Ge5SnS5Se (P3m1, #156), at 1.5 GPa / PET-MAD-S 1.6 (machine-learned potential) (remark: doubtful: it relaxed to a cell whose proportions differ from the given one's by over 8%) / atomic volume: 21.4 Å³/atom
TaPt4SSe9 (P3m1, #156) / HSE06 / density of states within about 0.4 eV of the Fermi energy: 0.117 states/eV per atom